gas-phase dissociation 4-MeOC6H4NH2 → C6H6NO (SMILES Nc1ccc([O])cc1) + CH3, parent molecule: 4-methoxyaniline / r2SCAN-D4//ωB97X-D3(BJ) (remark: not checked against measurements) / bond dissociation energy at 0 K 2.06 eV
gas-phase dissociation SiCl(NHMe) → Si(NHMe) + Cl / B2GP-PLYP-D3(BJ)//ωB97X-D3(BJ) (remark: not checked against measurements) / bond dissociation energy at 0 K 4.46 eV
unimolecular gas-phase decomposition of Si(OH) to Si + OH / B2GP-PLYP-D3(BJ)//ωB97X-D3(BJ) (remark: not checked against measurements) / bond dissociation energy at 0 K 5.02 eV
cleavage of the WF–O bond in gas-phase WOF / PBE0-D3(BJ)//ωB97X-D3(BJ) (remark: not checked against measurements) / bond dissociation energy at 0 K 7.53 eV
the gas-phase dissociation SiH(NHtBu) → SiH + NHtBu / PBE0-D3(BJ)//ωB97X-D3(BJ) (remark: not checked against measurements) / bond dissociation energy at 0 K 4.21 eV
cleavage of the SnO–Br bond in gas-phase SnOBr / r2SCAN-D4//ωB97X-D3(BJ) (remark: not checked against measurements) / bond dissociation energy at 0 K 1.60 eV
gas-phase dissociation TaF4(OiPr) → TaF3(OiPr) + F / ωB97M-V//ωB97X-D3(BJ) (remark: not checked against measurements) / bond dissociation energy at 0 K 6.05 eV
gas-phase dissociation MoCp2F → MoCp2 + F / B2GP-PLYP-D3(BJ)//ωB97X-D3(BJ) (remark: not checked against measurements) / bond dissociation energy at 0 K 4.52 eV
the gas-phase dissociation SiH3(nPr) → SiH3 + nPr / r2SCAN-D4//ωB97X-D3(BJ) (remark: not checked against measurements) / bond dissociation energy at 0 K 3.26 eV
cleavage of the MoO2–I bond in gas-phase MoO2I / r2SCAN-D4//ωB97X-D3(BJ) (remark: not checked against measurements) / bond dissociation energy at 0 K 3.27 eV
the gas-phase dissociation ReO2F → ReO2 + F / PBE0-D3(BJ)//ωB97X-D3(BJ) (remark: not checked against measurements) / bond dissociation energy at 0 K 5.84 eV
the gas-phase dissociation CoClBr → CoCl + Br / r2SCAN-D4//ωB97X-D3(BJ) (remark: not checked against measurements) / bond dissociation energy at 0 K 3.79 eV
gas-phase dissociation Ta(OMe)4 → Ta(OMe)3 + OCH3 / PBE0-D3(BJ)//ωB97X-D3(BJ) (remark: not checked against measurements) / bond dissociation energy at 0 K 3.77 eV
the gas-phase dissociation Si(CF3)F → SiF + CF3 / B2GP-PLYP-D3(BJ)//ωB97X-D3(BJ) (remark: not checked against measurements) / bond dissociation energy at 0 K 2.92 eV
cleavage of the RuF(CO)2–F bond in gas-phase RuF2(CO)2 / r2SCAN-D4//ωB97X-D3(BJ) (remark: not checked against measurements; a ground state's spin is unsure) / bond dissociation energy at 0 K 3.47 eV
the gas-phase dissociation GaCl2(OPh) → GaCl(OPh) + Cl / r2SCAN-D4//ωB97X-D3(BJ) (remark: not checked against measurements) / bond dissociation energy at 0 K 4.08 eV